Simulation summary

HSE06+D3 gives C2H8FN4O4P (Cc) (-2.4% uniaxial strain along [001]) a longest distance from P to its first shell of neighbours of 1.572 Å and a mean transverse strain of 0.569 %.